{"formula": "reaction Ni(CH2CHCH2)2* → Ni(CH2CHCH2)* + CH2CHCH2* on Ni-terminated δ-Ni2Si(100) (axes b < a < c) precovered with 7.6 H per nm²", "case": "supercell area of 1.05 nm²", "xc": "harmonic transition-state theory on optB88-vdW//rev-vdW-DF2", "remark": "the same calculation in rev-vdW-DF2 missed its lab check on clean surfaces' barriers; may be too fast, as any rise to the separated fragments isn't counted", "decadic logarithm of the forward rate coefficient in s⁻¹ at 200 °C": 12.2, "decadic logarithm of the forward rate coefficient in s⁻¹ at 300 °C": 12.3, "decadic logarithm of the forward rate coefficient in s⁻¹ at 400 °C": 12.4, "log10 of the reactive sticking coefficient at 300 °C, neglecting site blocking by the layer": 0.0}
{"formula": "the reaction Ru(cymene)(chd)* + O* → Ru(cymene)* + cyclo[CH(O)CH2CH2CHCHCH]* on Ru(10-11)", "case": "chd: 1,3-cyclohexadiene, cymene: p-cymene", "xc": "harmonic transition-state theory on RPBE//rev-vdW-DF2", "remark": "the path may rise further; a much lower path may exist; only an estimate, as no saddle converged", "200 °C forward rate constant per site at unit coverages, log10(k/s⁻¹)": -0.7, "300 °C forward rate constant per site at unit coverages, log10(k/s⁻¹)": 1.8, "400 °C forward rate constant per site at unit coverages, log10(k/s⁻¹)": 3.5, "log10 of the backward rate constant in site⁻¹ s⁻¹ at 300 °C and unit coverages": -16.9}